Crystal	Symmetry	System	Theory	E_form [eV atom⁻¹]
Ge₂PdPt	P4mm, No. 99	initialized in orthorhombic Pmm2	MACE-MPA-0 (machine-learned potential)	-0.38
BiLiO₆Sn₂	P4/mmm, No. 123	-	r2SCAN	-1.54
GeO₆SiSn	P2, No. 3	-	r2SCAN	-2.05
AuCu₂Ti	F4̄3m, No. 216	-	PBE	-0.16